Calculated properties

1. tetragonal LaCu2Ge2 (I4/mmm): PBE crystal density 7.41 g/cm^3, ΔE vs. competing phases -56 meV atom⁻¹, cohesive energy of the solid 4.31 eV/atom, electronic DOS g(EF) 0.30 per eV per atom
2. tetragonal K2CdSiTe4 (I-42m): r2SCAN+rVV10 V/N 32.5 A^3/atom
3. rhombohedral AgCoF3 (R-3c), start: r²SCAN: G₀W₀@r2SCAN Eg (G0W0/r2SCAN) 3.26 eV, minimum spin-conserving direct band gap (r2SCAN+G0W0) 3.29 eV, CBM exchange splitting ΔEex (G₀W₀/r²SCAN) 0.00 eV, exchange splitting of the valence band maximum from G₀W₀ on top of r²SCAN 0.00 eV
4. triclinic Na2MgGe5 (P1): r²SCAN V/N 22.2 A^3/atom